When the reaction CHNH2* → CNH2* + H* on Mo/N-terminated β-Mo2N(001) is calculated with rev-vdW-DF2 (remark: this method missed its lab check), the intrinsic activation energy of the surface step, from the adsorbed reactant is 0.21 eV.
We ran optB88-vdW//rev-vdW-DF2 on the reaction BBB* → B2* + B* on Al/Sc-terminated Al3Sc(111) (remark: the same calculation in rev-vdW-DF2 missed its lab check; the surface itself rearranges) and found that its intrinsic activation energy of the surface step, from the adsorbed reactant is 0.90 eV.
We ran RPBE//rev-vdW-DF2 on the reaction NH3* → NH2* + H* on Rh(111) precovered with 1.9 (Cp) per nm² (1.57 nm² cell) and found that its intrinsic activation energy of the surface step, from the adsorbed reactant is 1.36 eV, its transition-state energy relative to the separately adsorbed products is 1.15 eV and its E_a,app (from the gas-phase reactant) is 1.08 eV.
When CH₃NCH₂* → CH₃NCH* + H* on N/Ti-terminated TiN(100) is calculated with rev-vdW-DF2 (remark: this method missed its lab check), the intrinsic activation energy of the surface step, from the adsorbed reactant is 1.12 eV and the E_a,app (from the gas-phase reactant) is 0.07 eV.
We ran r²SCAN+rVV10//rev-vdW-DF2 on C6* chain scission to CCCC* and C2* on Mo(110) (chain-C6: a chain of bare carbon atoms) (remark: the same calculation in rev-vdW-DF2 missed its lab check) and found that its intrinsic activation energy of the surface step, from the adsorbed reactant is 0.68 eV.
We ran r²SCAN+rVV10//rev-vdW-DF2 on SiF₄* → SiF₃* + F* on the Si-terminated (101̄1) surface of hexagonal MoSi₂ (remark: the same calculation in rev-vdW-DF2 missed its lab check) and found that its intrinsic activation energy of the surface step, from the adsorbed reactant is 1.07 eV and its E_a,app (from the gas-phase reactant) is 0.81 eV.
When SiF* → F* + Si* on Ir(111) is calculated with rev-vdW-DF2 (remark: this method missed its lab check), the intrinsic activation energy of the surface step, from the adsorbed reactant is 2.05 eV.
When the elementary step SiHF₃* → SiF₃* + H* on the Si-terminated (011) surface of IrSi (axes b < a < c) is calculated with rev-vdW-DF2 (remark: this method missed its lab check), the intrinsic activation energy of the surface step, from the adsorbed reactant is 0.08 eV and the E_a,app (from the gas-phase reactant) is -0.16 eV.
We ran rev-vdW-DF2 on the reaction CH3C(CH)CH2* → CH3C(CH)CH* + H* on Al/Ni-terminated NiAl(110) (remark: this method missed its lab check) and found that its intrinsic activation energy of the surface step, from the adsorbed reactant is 0.64 eV.
We ran optB88-vdW//rev-vdW-DF2 on CH₃C(CH)C(CH₂)CH₃(a) → CH₃C(CH)C(CH)CH₃(a) + H(a) on the Ru(101̄1) facet (remark: the same calculation in rev-vdW-DF2 missed its lab check) and found that its intrinsic activation energy of the surface step, from the adsorbed reactant is 0.33 eV.
When the reaction CH3C(CH2)C(CH3)CH3* → dmbd* + H* on Ru/Si-terminated CsCl-type RuSi(110) (dmbd: 2,3-dimethylbutadiene) is calculated with r²SCAN+rVV10//rev-vdW-DF2 (remark: the same calculation in rev-vdW-DF2 missed its lab check), the intrinsic activation energy of the surface step, from the adsorbed reactant is 0.73 eV.
We ran optB88-vdW//rev-vdW-DF2 on B–O bond scission of BO* to B* + O* over the Si termination of CoSi₂(111) (remark: the same calculation in rev-vdW-DF2 missed its lab check; only an estimate, as no saddle converged) and found that its intrinsic activation energy of the surface step, from the adsorbed reactant is 1.93 eV.
When H–I bond scission of HI* to H* + I* over the Si termination of NbSi₂(101̄2) is calculated with rev-vdW-DF2 (remark: this method missed its lab check; the surface itself rearranges), the intrinsic activation energy of the surface step, from the adsorbed reactant is 0.11 eV and the E_a,app (from the gas-phase reactant) is -0.27 eV.
When the elementary step AlH(N(CH₃)₂)* → AlH* + N(CH₃)₂* over the Al/Rh-terminated RhAl(110) slab is calculated with rev-vdW-DF2 (remark: this method missed its lab check), the intrinsic activation energy of the surface step, from the adsorbed reactant is 0.94 eV.
When H scission step SiH₃OC(CH₃)(CHC(CH₃)(O))* → SiH₂OC(CH₃)(CHC(CH₃)(O))* + H* on the Si termination of NiSi₂(111) is calculated with r²SCAN+rVV10//rev-vdW-DF2 (remark: the same calculation in rev-vdW-DF2 missed its lab check; a lower, chelated state may have been missed), the intrinsic activation energy of the surface step, from the adsorbed reactant is 0.73 eV.
We ran RPBE//rev-vdW-DF2 on cyclo[CH(SiI)CHCHCHCH](ads) → C5H5(ads) + SiI(ads) over Ni/Si-terminated NiSi (111) (remark: the barrier may be too low, as DFT didn't follow the whole path) and found that its intrinsic activation energy of the surface step, from the adsorbed reactant is 0.38 eV.
When the reaction AlH(CH3)2I* → Al(CH3)2I* + H* on Al-terminated Al3Ti(110) is calculated with rev-vdW-DF2 (remark: this method missed its lab check; a bond is so stretched that an adsorbate may be little more than its pieces), the intrinsic activation energy of the surface step, from the adsorbed reactant is 0.14 eV.
We ran rev-vdW-DF2 on the reaction CH2CHCHC* → CHCHCHC* + H* on Si-terminated ZrSi2(021) (axes c < a < b) (remark: this method missed its lab check) and found that its intrinsic activation energy of the surface step, from the adsorbed reactant is 1.00 eV.
We ran optB88-vdW//rev-vdW-DF2 on the SiF₃CH₃* → CH₃* + SiF₃* reaction on nickel-terminated δ-Ni₂Si(100) (axes b < a < c) (remark: the same calculation in rev-vdW-DF2 missed its lab check) and found that its intrinsic activation energy of the surface step, from the adsorbed reactant is 0.81 eV and its E_a,app (from the gas-phase reactant) is 0.30 eV.
We ran r²SCAN+rVV10//rev-vdW-DF2 on the reaction C2* → 2 C* on Si/Ti-terminated C54-TiSi2(131) (axes a < b < c) (remark: the same calculation in rev-vdW-DF2 missed its lab check; the saddle has no imaginary mode on a rigid slab; the surface itself rearranges; a much lower path may exist) and found that its intrinsic activation energy of the surface step, from the adsorbed reactant is 1.81 eV.
When loss of one I atom from adsorbed AlH(CH₃)I to the surface, forming AlH(CH₃)* and I*, on Al-terminated Al₃Ta(110) is calculated with optB88-vdW//rev-vdW-DF2 (remark: the same calculation in rev-vdW-DF2 missed its lab check), the intrinsic activation energy of the surface step, from the adsorbed reactant is 0.35 eV and the E_a,app (from the gas-phase reactant) is -1.74 eV.